formula  space group  theory  result
Pt2RhIn  P4/mmm, no. 123  DFT (r2SCAN)  elastic constant (C11) 286 GPa; elastic constant (C12) 196 GPa; elastic constant (C13) 176 GPa; elastic constant (C33) 292 GPa; elastic constant (C44) 97.1 GPa; elastic constant (C66) 117 GPa
Zr3Pd2CuZn3  P-62m, no. 189  DFT (r2SCAN)  elastic constant (C11) 195 GPa; elastic constant (C12) 97.5 GPa; elastic constant (C13) 121 GPa; elastic constant (C33) 159 GPa; elastic constant (C44) 67.9 GPa
Hf3Pt4Sb4  I-42m  DFT (r2SCAN)  elastic constant (C11) 185 GPa; elastic constant (C12) 100 GPa; elastic constant (C13) 98.7 GPa; elastic constant (C33) 183 GPa; elastic constant (C44) 59.9 GPa; elastic constant (C66) 67.7 GPa
In5Ga4  C2/m, no. 12  DFT (r2SCAN)  elastic constant (C46) -1.7 GPa
Mg2ZnF6  Pnnm  DFT (r2SCAN)  elastic constant (C44) 47.8 GPa; elastic constant (C55) 36.3 GPa; elastic constant (C66) 39.3 GPa
Na3LiMn2O6  C2/m  r²SCAN+U  elastic constant (C11) 266 GPa; elastic constant (C12) 65.8 GPa; elastic constant (C13) 46.9 GPa; elastic constant (C22) 267 GPa; elastic constant (C23) 48.8 GPa; elastic constant (C33) 234 GPa
Sc11Sb3O24  P1, no. 1  DFT (r2SCAN)  elastic constant (C45) 6.3 GPa; elastic constant (C46) 6.7 GPa; elastic constant (C56) 13.2 GPa
CuMoO4-III  P-1  DFT (r2SCAN)  elastic constant (C45) 5.5 GPa; elastic constant (C46) -0.7 GPa; elastic constant (C56) -6.3 GPa
InWO4  P21/c, no. 14  r²SCAN+U  elastic constant (C46) -40.7 GPa
PrNi  Cmcm  DFT (r2SCAN)  elastic constant (C11) 87.4 GPa; elastic constant (C12) 49.2 GPa; elastic constant (C13) 54.1 GPa; elastic constant (C22) 64.8 GPa; elastic constant (C23) 63.3 GPa; elastic constant (C33) 91.2 GPa
BaPd5Si3  Cmcm, no. 63  DFT (r2SCAN)  elastic constant (C44) 23.0 GPa; elastic constant (C55) 68.1 GPa; elastic constant (C66) 59.9 GPa
Ti4AgAl5  P4/mmm, no. 123  DFT (r2SCAN)  elastic constant (C11) 217 GPa; elastic constant (C12) 52.5 GPa; elastic constant (C13) 95.1 GPa; elastic constant (C33) 158 GPa; elastic constant (C44) 101 GPa; elastic constant (C66) 47.9 GPa
Ti2Ta4Nb5  P-1, no. 2  DFT (r2SCAN)  elastic constant (C44) 44.4 GPa; elastic constant (C55) 43.4 GPa; elastic constant (C66) 42.5 GPa; elastic constant (C14) 8.7 GPa; elastic constant (C15) 0.5 GPa; elastic constant (C16) -1.4 GPa
Ag2Mo2O5(SeO3)2  C2/c, no. 15  DFT (r2SCAN)  elastic constant (C44) 8.2 GPa; elastic constant (C55) 20.3 GPa; elastic constant (C66) 31.5 GPa; elastic constant (C15) -12.2 GPa; elastic constant (C25) -12.8 GPa; elastic constant (C35) -4.9 GPa
Sr2Pd5P2  P4/mmm  DFT (r2SCAN)  elastic constant (C11) 143 GPa; elastic constant (C12) 72.5 GPa; elastic constant (C13) 82.9 GPa; elastic constant (C33) 149 GPa; elastic constant (C44) 52.6 GPa; elastic constant (C66) 38.9 GPa
BaAuIn4  Cmcm, no. 63  DFT (r2SCAN)  elastic constant (C44) 19.1 GPa; elastic constant (C55) 37.0 GPa; elastic constant (C66) 20.3 GPa
ordered AuTe0.5S0.5  Cm, no. 8  r²SCAN+rVV10  elastic constant (C11) 35.8 GPa; elastic constant (C12) 17.0 GPa; elastic constant (C13) 25.2 GPa; elastic constant (C22) 107 GPa; elastic constant (C23) 32.2 GPa; elastic constant (C33) 47.4 GPa
Ca2TiVO6  C2/m  r²SCAN+U  elastic constant (C46) 8.4 GPa
Na2MgMnO4  P2/m, no. 10  r²SCAN+U  elastic constant (C44) 71.8 GPa; elastic constant (C55) 63.0 GPa; elastic constant (C66) 104 GPa; elastic constant (C15) -1.7 GPa; elastic constant (C25) 10.6 GPa; elastic constant (C35) -3.0 GPa
TiPtZn  P63/mmc  DFT (r2SCAN)  elastic constant (C11) 302 GPa; elastic constant (C12) 167 GPa; elastic constant (C13) 89.2 GPa; elastic constant (C33) 263 GPa; elastic constant (C44) 35.3 GPa
η′-Cu6Sn5  -  DFT (r2SCAN)  elastic constant (C11) 160 GPa; elastic constant (C12) 63.8 GPa; elastic constant (C13) 60.1 GPa; elastic constant (C22) 156 GPa; elastic constant (C23) 66.9 GPa; elastic constant (C33) 146 GPa
Gd2Au  Pnma  DFT (r2SCAN)  elastic constant (C44) 28.2 GPa; elastic constant (C55) 11.7 GPa; elastic constant (C66) 29.4 GPa
La2W3O12  C2/c  DFT (r2SCAN)  elastic constant (C44) 27.4 GPa; elastic constant (C55) 21.2 GPa; elastic constant (C66) 41.4 GPa; elastic constant (C15) -1.4 GPa; elastic constant (C25) -5.3 GPa; elastic constant (C35) 8.5 GPa
K3GaS3  P21/c, no. 14  r²SCAN+rVV10  elastic constant (C44) 8.6 GPa; elastic constant (C55) 12.3 GPa; elastic constant (C66) 5.8 GPa; elastic constant (C15) 4.6 GPa; elastic constant (C25) -3.7 GPa; elastic constant (C35) 3.6 GPa